When a Mn-on-Ga substitution next to a Ca-on-Ga substitution in hexagonal GaN (charge +1, spin 1, about Cs symmetry, nucleus: Ga with 4 N at 1.92 to 2.03 Å, 3.2 Å from the atom with the most spin, mean of 2 alike) is calculated with HSE06 (remark: the isotropic part lacks core polarization), the ⁶⁹Ga isotropic hyperfine coupling is 27.2 MHz and the Ga-69 dipolar hyperfine constant A_dip (A∥ = A_iso + 2A_dip) is 1.88 MHz.